Compound & Space group & Functional & Result \\
\hline
Cu3Nb2O8 & P-1 & r²SCAN+U & heat of formation -1.98 eV atom⁻¹ \\
La$_{12}$Ni$_6$Zn & Im$\bar{3}$ & r2SCAN & mean atomic volume 27.6 Å³/atom \\
LaPtSb & F$\bar{4}$3m & the RPA on a second structure type (on r²SCAN's orbitals) & RPA relative energy of the ZrBeSi-type structure -35 meV per atom \\
chalcopyrite ZnGeSb$_2$(2 1 1) surface & I$\bar{4}$2d & r²SCAN+rVV10 & E$_{surf}$ 0.73 J/m^2 \\